Computed values

1. hexagonal Zr<sub>3</sub>Al<sub>3</sub>C<sub>5</sub>(0001) on rhombohedral chromium(III) chloride (0001): r2SCAN+rVV10 shortest distance across 2.23 Å, interface dipole -2.83 eV
2. monoclinic niobium diantimonide (001) on monoclinic Ni<sub>3</sub>Sn<sub>4</sub>(20-1): r2SCAN+rVV10 work of separation 2.41 J/m², shortest distance across 2.48 Å, contact potential -0.66 eV
3. monolayer MoSe2 on Y(0001): r2SCAN+rVV10 with HSE06 band edges (remark: this method failed a lab check: a barrier's change between two contacts, against spectra) electron barrier 0.715 eV, hole barrier 1.09 eV
4. crystalline ScTaN<sub>2</sub>/amorphous alumina interface, interfacial oxygen 4.5 nm⁻²: r2SCAN with HSE06 band edges (remark: a learned potential made the glass; doubtful) hole barrier 3.423 eV
5. tetragonal CdZnTe<sub>2</sub>(001) [zincblende (100)] on cubic manganese(II) oxide (100): r2SCAN+rVV10 work of separation 0.76 J/m², shortest distance across 2.01 Å, interface dipole 1.00 eV
6. orthorhombic tin monosulfide (100) grown on cubic gadolinium oxide (110): r2SCAN+rVV10 with HSE06 band edges (remark: 4f levels left out) valence offset (film less substrate) 2.34 eV, conduction offset (film less substrate) -1.82 eV
7. junction between YLuO<sub>3</sub> and CaZr<sub>0.75</sub>Ti<sub>0.25</sub>O<sub>3</sub> on a (001) CaZr<sub>0.75</sub>Ti<sub>0.25</sub>O<sub>3</sub> substrate: a dielectric-dependent hybrid + spin-orbit coupling hole barrier from the first layer into the second 0.808 eV, calculated first layer's gap 6.311 eV, calculated second layer's gap 4.994 eV
8. tantalum nitride (11-20) [P-6m2] on orthorhombic Y<sub>4</sub>C<sub>5</sub>(110): r2SCAN+rVV10 work of separation 2.44 J/m², shortest distance across 2.07 Å, contact potential 1.04 eV
9. amorphous Al<sub>0.7</sub>Y<sub>0.3</sub>O<sub>1.5</sub> on SiGe: r2SCAN with hybrid band edges (remark: a learned potential made the glass; this method failed its lab check) electron barrier 2.114 eV, hole barrier 3.586 eV
10. Pt on amorphous HfSiO4: r2SCAN (remark: a learned potential made the glass; this method failed a lab check: effective work function on HfO₂) effective work function 5.319 eV
11. P63/mmc ZrNi3(10-10) on R-3c TeO3(10-11): r2SCAN+rVV10 shortest distance across 1.83 Å, interface dipole -1.86 eV
12. orthorhombic InGaN<sub>2</sub>(010) [wurtzite (10-10)] on orthorhombic SrGd<sub>2</sub>O<sub>4</sub>(101): r2SCAN+rVV10 work of separation 1.42 J/m², shortest distance across 2.14 Å, interface dipole 1.39 eV
13. hexagonal ruthenium(10-10)/cubic lanthanum phosphide (100): r2SCAN+rVV10 with HSE06 band edges (remark: this method failed a lab check: a barrier's change between two metals on one substrate) electron barrier -0.32 eV, hole barrier 0.39 eV
14. cubic ScPt(110) on cubic rubidium selenide (110): r2SCAN+rVV10 shortest distance across 2.92 Å, interface dipole 1.99 eV
15. In substituting for Si at the WSi<sub>2</sub>(110)/Si(001) interface, incorporated dose: 1.12x10^14 at/cm2: HSE06 (remark: an idealized interface; the same calculation in r2SCAN failed its lab check) electron barrier 0.73 eV, hole barrier 0.42 eV
16. rhombohedral diyttrium carbide (0001) on cubic lead selenide (100): r2SCAN+rVV10 shortest distance across 2.82 Å, interface dipole -0.52 eV